Formula, Symmetry, Method, Remark, Mixing enthalpy with respect to R-3m W4Cr9 and R-3m Mo4Cr9 [meV atom⁻¹]
Mo2W2Cr9, "R3m, rhombohedral", optB88-vdW, doubtful: it includes the strain energy of another functional's geometry, 0.339